Computed values

At the DFT (PBEsol) level, B2 NiMn ([001] axis strained uniaxially by +4.5%) shows a DOS within ~0.2 eV of E$_F$ of 0.710 states/eV per atom, an average v$_F$ of 3.469 10⁵ m/s, a degree of spin polarisation around E$_F$ of -57.06 %, a maximum site-projected spin moment of 3.442 Bohr magnetons, an energy difference ΔE with respect to the unstrained lattice of 1.649 meV per atom and a uniaxial stress (tension positive) of 0.807 GPa.
According to WC, orthorhombic intermetallic TaPd$_5$ (space group Cmmm) (+0.8% (010) biaxial strain) has a DOS within ~0.2 eV of E$_F$ of 0.530 states/eV per atom.
According to DD-r2SCANH, rhombohedral lithium hafnium chloride Li$_2$HfCl$_6$ (space group R$\bar{3}$) ([11$\bar{2}$0] axis strained uniaxially by -1%) has a computed minimum vertical band gap of 7.503 eV.
According to DFT (PBEsol), RbScTe2 (space group R-3m) (+1% uniaxial strain along [1-100]) has a volume per atom of 33.0 Å³/atom.